{"compound": "trigonal S5Te3TiV3", "space_group": "No. 156", "method": "MACE-MPA-0 (machine-learned potential)", "remark": "doubtful: it includes the strain energy of another functional's geometry", "energy of formation [eV per atom]": -0.7}
{"compound": "trigonal GeO4Si", "space_group": "No. 164", "method": "r²SCAN+rVV10", "energy of formation [eV per atom]": -2.2}
{"compound": "orthorhombic AlNi6Ti5", "space_group": "No. 71", "method": "GGA-PBEsol", "energy of formation [eV per atom]": -0.4}
{"compound": "CBr3F3Ge", "space_group": "C2/m", "method": "r²SCAN+D3(BJ)-ATM", "energy of formation [eV per atom]": -1.3}